Calculated properties

KNaMn2O4 (#11) / r2SCAN+rVV10 / computed minimum direct band gap: 1.90 eV
Dy2CI2 (#164) / PBE / crystallographic density Dx: 6.58 g cm⁻³ / energy relative to the most stable decomposition products: 29 meV per atom
Zr2CO2 (#164) / diffusion Monte Carlo on cohesion (with LDA's fixed nodes, against r2SCAN+rVV10) / cohesive energy correction ΔE_coh from diffusion quantum Monte Carlo: -0.01 eV/atom
Ge2RuI6 (R-3) / r2SCAN+rVV10 / average volume per atom: 33.4 Å3/atom